Computed values

Compound & Space group & System & Theory & Remark & Result \\
\hline
4H-silicon carbide & - & yttrium replacing carbon, at the 2a Wyckoff position with 4 Si nearest neighbours, average distance 1.89 Å & DD-RSH-CAM & this method missed its lab check & E(+1/−1) - E$_{VBM}$ 2.66 eV; E$_{CBM}$ - E(+1/−1) 0.68 eV \\
wurtzite GaN & P63mc & O on N's site next to a vacancy of Ga, charge -1, spin 1/2, about C1 symmetry, nucleus: Ga with 4 N at 1.92 to 1.96 Å, 1.92 Å from the atom with the most spin & DD-PBE0 on HSE06 geometries & - & ⁶⁹Ga quadrupolar coupling constant C$_{Q}$ 13.8 MHz; spin density integrated over the atom's Voronoi cell -0.005 electrons \\
Al monomer at an A step (square microfacet) on Cu(111) & - & - & transition-state theory on r²SCAN+rVV10 & this method missed its lab check on barriers; the prefactor is assumed, and may be tenfold off & push-out rate per path for descending the step at 25 °C 8e+09 s⁻¹; push-out rate per path for descending the step at 100 °C 2.6e+10 s⁻¹; push-out rate per path for descending the step at 250 °C 9.8e+10 s⁻¹ \\
vanadium nitride & P$\bar{6}$m2 & Co in solid solution, element-rich limits at μ$_{i}$ = μ$_{i}$(pure element) or where a vacancy formation energy reaches zero, other compounds neglected & optB86b-vdW on r²SCAN geometries & not checked against measurements & equilibrium interstitial diffusion activation energy Q in the V-rich limit, measured from its lowest-energy site 6.25 eV; equilibrium interstitial diffusion activation energy Q in the N-rich limit, measured from its lowest-energy site 8.99 eV \\
CH$_{3}$CH$_{2}$CH$_{2}$CH$_{3}$ surface species on tetragonal MoSi$_{2}$(110) with Mo and Si in the outermost layer & - & - & RPBE//rev-vdW-DF2 & the same calculation in rev-vdW-DF2 missed its lab check & energy of adsorption (negative = exothermic) 0.35 eV; E$_{form}$ using CH$_{4}$ gas and H$_{2}$ gas as references 2.74 eV \\
isolated Cu adatom on W(110) with a 0.5 ML (2×1) overlayer of O occupying threefold hollow sites & - & - & r²SCAN+rVV10 & - & nearest-neighbour distance to W at the preferred adsorption site 2.54 Å; height above the topmost atom of the clean surface at the most stable adsorption site 0.77 Å; QTAIM (Bader) charge at the minimum-energy site -0.02 e; absolute Hirshfeld spin moment of the adatom at its most stable site 0.00 μB \\
amorphous indium gallium zinc oxide with an atomic ratio of In:Ga:Zn = 2:1:1 & - & O atom (bonded to 1 In and 2 Ga; 3.08 Å from the defect) at an O vacancy (charge 0; the missing O was bonded to 1 In, 1 Ga and 2 Zn; nearest metals In at 1.5 Å, Ga at 1.8 Å, Zn at 1.8 Å, Zn at 2.8 Å and Ga at 3.7 Å) & r²SCAN & such values missed their lab check; a learned potential made the glass & ¹⁷O quadrupolar coupling constant C_Q 5.60 MHz; electric-field-gradient (EFG) asymmetry η 0.20 \\
tantalum disilicide & P6$_{2}$22 & boron interstitial defect & r²SCAN + defect scattering theory & not checked against measurements & direction-averaged residual resistivity per atomic percent in the dilute limit 30.2 μΩ cm per at.%; Δρ$_{0}$,a/c in the dilute limit 36.0 μΩ cm per at.%; Δρ$_{0}$,c per at.% in the dilute limit 18.7 μΩ cm per at.% \\
low quartz (silica) & - & copper replacing silicon, charge -2, spin 1/2, about C2 symmetry, nucleus: Si with 4 O at 1.59 to 1.62 Å, 5.94 Å from the atom with the most spin, mean of 2 alike & HSE & - & spin density integrated over the atom's Voronoi cell 0.000 electrons \\
α-AlF$_{3}$(01$\bar{1}$2) with a single AlF$_{3}$ ad-unit & - & reaction Al(NMe2)2* + F* + HNMe2(g) → Al(NMe2)3* + HF(g) at the added Al atom (originally bonded to 5 F), cell area 1.92 nm² & RPBE//r²SCAN+rVV10 & not checked against measurements & reaction energy for uptake of the ligand 1.63 eV \\
H interstitial in amorphous In-Ga-Zn-O (In:Ga:Zn = 5:1:3) & - & simulation cell of 168 atoms, sample ID 5, Fermi level at the conduction band bottom, energies vs. ½H$_{2}$ & DD-PBE0 & a learned potential made the glass; not checked against measurements & formation energy E^f[X^q] of the lowest-energy site, q = +1 -1.34 eV; energy of formation at the most favourable site (charge -1, only the hydride included at -1) 0.72 eV; formation energy at the energetically preferred site for a hydroxyl beside a pair of trapped electrons, net charge -1 0.07 eV \\
the reaction SiI2* → SiI* + I* on Si-terminated TiSi(210) (axes b < c < a) & - & - & r²SCAN+rVV10//rev-vdW-DF2 & the same calculation in rev-vdW-DF2 missed its lab check & E$_{TS}$ − E(gas-phase reactant) -2.96 eV \\
amorphous InGaZnO4 of low density (5.53 g/cm³) & - & Zn atom (bonded to 4 O; 3.43 Å from the defect) at an O vacancy holding two H (charge 0; as two H on metals; the missing O was bonded to 1 In, 1 Ga and 1 Zn; nearest metals Zn at 2.6 Å, In at 2.6 Å, Ga at 2.7 Å, Zn at 2.9 Å and Zn at 3.2 Å) & HSE06 on r²SCAN geometries & such values missed their lab check; a learned potential made the glass & ⁶⁷Zn NQCC (C_Q) -6.0 MHz \\
corundum-type gallium oxide & - & zinc replacing gallium, at the chemical-potential limit giving the lowest formation energy, Δμ(Zn) = -2.65 eV, Δμ(Ga) = -3.53 eV (elemental references) & r²SCAN with HSE06 band edges & not checked against measurements & defect formation energy at the valence band maximum (q = +1) 1.37 eV; defect formation energy at the valence band maximum (q = -1) 3.62 eV; formation energy (E$_{F}$ = E$_{g}$/2) 1.30 eV \\
interstitial H in a stack of monoclinic HfO2(010) between TiN(001) electrodes & - & 7.8 Å from the electrode's outer plane at interface 1, in the monoclinic HfO2, 9.4×10¹³ per cm² & LAK & one site in one model; only one void was searched; not checked against measurements & ΔE$_{f}$ at the gate-electrode Fermi level, H$_{2}$ molecules as reference 0.51 eV \\
the reaction Ti(N(CH3)2)4(g) + 3/2 [AlCl3]2(g) + 5/2 H2(g) → Al3Ti(s) + 4 CH3NCH2(g) + 9 HCl(g) & - & - & RPBE//rev-vdW-DF2 & this method missed its lab check, putting depositions too far uphill & E$_{elec}$(products) − E$_{elec}$(reactants) 14.03 eV; Δ$_{r}$G at 200 °C, p$_{i}$ = 1 bar for every gas 7.83 eV; Δ$_{r}$G at 300 °C, p$_{i}$ = 1 bar for every gas 6.69 eV; Δ$_{r}$G at 400 °C, p$_{i}$ = 1 bar for every gas 5.55 eV \\
antipolar orthorhombic (Pbca) HfO2 with Al on 6.25% of the cation sites and compensating vacancies on 1.56% of the O sites & - & clamped to the polar phase's (001) plane at -1% biaxial strain, in its own lowest orientation, one quasi-random Hf30Al2O63 cell & DFT-LDA & not checked against measurements & energy relative to the polar orthorhombic Pca2_1 film -8.3 meV per formula unit \\
H interstitial in amorphous In-Ga-Zn-O (In:Ga:Zn = 4:2:3) & - & 168-atom supercell, sample 3 & HISS + transition-state theory with r²SCAN prefactors & a learned potential made the glass; the activation energy is too high, to judge by measurements; corrected for the glass's own relaxation & Arrhenius activation energy of the defect diffusivity (q = +1, 100–400 °C) 1.41 eV; log10 of the Arrhenius prefactor of the diffusivity in cm²/s for charge +1 between 100 and 400 °C -0.9 \\
reaction HF + SiH(GeH$_{3}$)$_{2}$(SiH$_{3}$) → SiHF(GeH$_{3}$)$_{2}$ + SiH$_{4}$ in aqueous solution & - & purely implicit solvation in pure water, undissociated molecules at 1 M & ωB97M-V/SMD//B3LYP-D4 & checked against only a few measurements; the continuum hydrates HF too weakly & reaction Gibbs energy Δ$_{r}$G at 25 °C -96.5 kJ mol⁻¹; electronic energy change of the reaction -87.6 kJ mol⁻¹ \\
the gas-phase insertion MoH2Cp2 + SiCl2 → MoH(SiHCl2)Cp2 & - & - & r²SCAN-D4//ωB97X-D3(BJ) & the same calculation in ωB97M-V missed its lab check on activation energies; part of the path wasn't followed, so the barrier may be higher & H(TS) − ΣH(isolated reactants) at 298 K for the singlet path -8.0 kJ mol⁻¹ \\
substitutional defect Cl_Se in an unsupported 1T-HfSe$_{2}$ sheet one monolayer thick & - & - & r²SCAN+rVV10 & - & favored charge state with the Fermi energy at the gap centre 1 e \\
the reaction cyclo[C(C(CH2)(CH3))CHCHC(CH3)(O)CHCH]* → cyclo[C(C(CH)(CH3))CHCHC(CH3)(O)CHCH]* + H* on Ru(10-11) & - & - & harmonic transition-state theory on RPBE//rev-vdW-DF2 & - & log10 of the rate constant of the forward reaction in s⁻¹ at 200 °C 6.0; log10 of the rate constant of the forward reaction in s⁻¹ at 300 °C 7.2; log10 of the rate constant of the forward reaction in s⁻¹ at 400 °C 8.0; lg(k$_{rev}$/s⁻¹) at 300 °C, site-normalised, unit coverages 5.9 \\
gas-phase reaction Hf(CH3O)(MeCp)2(CH3) + Si(NH2)4 → Hf(NHSi(NH2)3)(CH3O)(MeCp)2 + CH4 & - & second reactant: a molecular model of an amino group; surface modeled: silicon nitride & PBE0-D3(BJ)//ωB97X-D3(BJ) & not checked against measurements & activation enthalpy ΔH‡ at 298 K for the singlet pathway from isolated reactants 69.5 kJ mol⁻¹ \\
gaseous ReO3Cl & - & name: chlorotrioxorhenium & ωB97M-V//ωB97X-D3(BJ) & - & energy change of the cation on relaxation from the neutral geometry -0.34 eV; E(anion, optimized) − E(anion, neutral geometry) -0.51 eV \\
gas-phase reaction SbH2(OMe) → SbH2 + OMe & - & - & a collision-limit estimate on ωB97M-V//PBE0-D3(BJ) & not checked against measurements & upper bound on log10(k∞/s⁻¹) at 200 °C -10.7; upper bound on log10(k∞/s⁻¹) at 300 °C -5.7; upper bound on log10(k∞/s⁻¹) at 400 °C -2.2 \\
O_i in the interfacial region of HfO$_{2}$ on Si(001) & - & 3.5 Å into the Si from interface 1, the upper (001) face of Si against HfO2, bonded to 2 Si at charge 0, Fermi level at the VBM of Si, against O2 molecules & HSE & one site in one model; not converged with the cell's size; not checked against measurements & defect formation energy E$_{f}$ for q = 0 -3.02 eV \\
wurtzite AlN alloyed with Gd at 8.33% of the cation sites & - & ε = -1% (biaxial), (0001) film, Al$_{44}$Gd$_{4}$N$_{48}$ SQS supercell, collective wurtzite-to-wurtzite inversion via the layered-hexagonal geometry & DFT-LDA & the same calculation in r2SCAN+rVV10 missed its lab check; real films switch at far lower fields & intrinsic coercive field from the maximum slope of the switching path, forward 38.6 MV/cm; ideal coercive field from the steepest point of the switching energy profile, backward 38.5 MV/cm \\
gas-phase dissociative electron attachment e⁻ + BCl2(Me-amd) → BCl(Me-amd) + Cl⁻ & - & Me-amd: N,N'-dimethylacetamidinato & ωB97M-V//ωB97X-D3(BJ) & not checked against measurements & thermodynamic energy threshold E$_{thr}$ at 0 K 0.91 eV \\
gaseous Al2(C9H10NO)2(Me)4 (C9H10NO has SMILES [O-]C1CCCc2cccnc21) & - & from the crystal with space group C2, 1 formula unit per primitive cell, an ordered model of a disordered crystal & rev-vdW-DF2 & - & total dipole moment 0.01 D; mean Al–N bond distance 2.164 Å; mean Al–O bond distance 1.925 Å; mean Al–C bond distance 1.994 Å \\
Si$_{3}$N$_{4}$(0001) (β phase, NH$_{2}$: 6.0 nm⁻², NH: 6.0 nm⁻²) & - & C atom (bonded to 3 F and C; C-F 1.34 to 1.35 Å, C-C 1.53 Å) of intact adsorbed hexafluoroacetylacetone (enol), coverage 0.67 × 10¹⁴ cm⁻² & PBEsol ΔSCF on r²SCAN+rVV10 geometries & not checked against measurements; at best metastable, as a reacted form is lower; less sure, as electrons probably drifted into a level that the hole pulls down & chemical shift of the carbon 1s binding energy relative to carbon bound to 3 F and C in Hhfac vapour, with its heavy neighbours 1.32, 1.34, 1.35 and 1.54 Å away -3.15 eV \\
asymmetric 22.6° grain boundary (13 -11 3)/(7 13 -9) (Σ13) in fcc Rh & - & - & r²SCAN & - & area-normalised excess volume 0.28 Å; d$_{min}$(Rh-Rh) 2.39 Å \\
bare Mo(110) versus amorphous SiO2 with 4.1 OH per nm² & - & initial uptake of tricarbonyl(trimethylenemethane)ruthenium after the inhibitor butanal (100 Pa; a full layer wherever it stays), precursor at 10 Pa & transition-state theory on optB88-vdW//r²SCAN+rVV10 (no better than guessing on published processes) & r2SCAN+rVV10 missed its lab check on sticking probabilities; first steps on ideal surfaces, not a film's selectivity; one patch of a glass that a learned potential made; the limits are for a further step that takes 1 s or no time; the reference surface relaxed to a lower form; the slab has a lower form; this approach missed its lab check on selectivity; uptake on Mo(110) may be too high & minimum log10 ratio of the uptake rate on Mo(110) to that on SiO$_{2}$ at 250 °C -28.5; minimum log10 ratio of the uptake rate on Mo(110) to that on SiO$_{2}$ at 350 °C -24.1; upper bound of log_10(r_Mo(110)/r_SiO$_{2}$), r = uptake rate, at 250 °C -26.2; upper bound of log_10(r_Mo(110)/r_SiO$_{2}$), r = uptake rate, at 350 °C -20.2 \\